crystal, space group, case, theory, adsorption energy of intact H₂O (r²SCAN) [eV]
monoclinic MnN (manganese mononitride), Cm, (010) facet, r2SCAN, -0.48